Simulation summary

CdCaC2O6 (space group R-3, no. 148) by r2SCAN → formation energy per atom -1.99 eV/atom
AlCu5Co2 (space group R-3m, no. 166), uniaxial [0001] strain of -0.75% by PBEsol → net magnetization 0.38 μB/atom
Cd2Zn3Ga3 (space group R32), +3% biaxial strain in the (0001) plane by PBEsol → average of the two in-plane principal stresses (tension taken as positive) 0.222 GPa
CsCl-type FeRh, same cell size and shape as RhGa by SevenNet-l3i5 (machine-learned potential) → c11 164.4 GPa, c12 176.8 GPa, c44 83.39 GPa
BeCu2GeS4 (space group Fmm2) by HSE06 → ρ_calc 4.043 g cm⁻³, mean distance to the closest neighbouring atom 2.190 angstrom
Cd6S5Te (space group R3, no. 146), P = 3 GPa by HSE06 → cell parameter a 7.232 angstrom, c 20.42 angstrom, ρ_calc 5.183 g cm⁻³, mean distance to the closest neighbouring atom 2.532 angstrom, shortest Cd–X distance (X in the first shell) 2.496 angstrom, longest Cd–X distance (X = first-shell neighbor) 2.751 angstrom
MoMgF6 (space group P-31c, no. 163), biaxially strained by +0.8% in the (0001) plane by HSE06 → lattice strain perpendicular to the (0001) planes -0.286 %
AlCr2YO6 (space group R3, no. 146), ordering with R3 symmetry, 50% of pairs unlike by TM (remark: not the ground state; doubtful: it includes the strain energy of another functional's geometry) → relative energy taking the R3 atomic ordering with 100% unlike-species pairs as zero -10.33 meV/atom
CaNa2Ge (space group Fm-3m, no. 225) by PBEsol → formation energy per atom -0.10 eV/atom
Sr3AsClBr2 (space group P4/mmm, no. 123), biaxially strained by -1% in the (001) plane by LAK → mean atomic volume 34.0 Å³/atom
SnPd5As2 (space group Immm, no. 71), same cell size and shape as Ni5SnAs2 by PBEsol+DMFT → maximum dynamically screened moment of a d shell in the paramagnetic state 0.026 μ_B, highest instantaneous on-site magnetic moment of the d electrons 0.745 μ_B, quasiparticle mass enhancement factor m*/m_b 1.019
AgBiSb2Te4 (space group Cmmm) by MACE-MPA-0 (machine-learned potential) → mean atomic volume 31.1 Å³/atom
Ir5CrV4 (space group P4/mmm, no. 123) by PBEsol → formation energy per atom -0.44 eV/atom
Zn2SbV3O8 (space group R-3m, no. 166) by PBEsol (remark: not the ground state) → N(E) within ~0.4 eV of E_F 0.448 states/eV per atom, spin polarization near E_F 72.14 %, G_H 57.96 GPa, Hill-averaged Young's modulus 154.5 GPa, c11 205.5 GPa, c12 96.02 GPa
CrAl2 (space group P6/mmm) by PBEsol (remark: doubtful) → average Fermi velocity 2.270 10⁵ m/s
K2SF2Cl4 (space group I4/mmm, no. 139) by DD-RSH-CAM → computed direct gap E_g,dir 4.520 eV